Computed values

crystal	symmetry	functional	result	experiment
GeSSe	P-3m1, #164	r²SCAN+rVV10	ΔEf -0.25 eV per atom	-
HfSnPtSe6	R3	vdW-DF3-opt2	average electron effective mass 1.28 mₑ	-
TiRh	Cmcm, #63	DFT-r2SCAN	crystallographic density Dx 8.510 g/cc; average nearest-neighbor distance 2.635 angstrom; a 6.798 angstrom; b lattice parameter 8.197 angstrom; unit cell dimension c 4.224 angstrom; mean distance between the Ti site and its first-shell neighbors 2.744 angstrom	TiRh (phase not stated): density 8.31 g/cm³
ZrTi3C4	Pmmm, #47	DFT-HSE06	ΔEf -0.95 eV per atom	-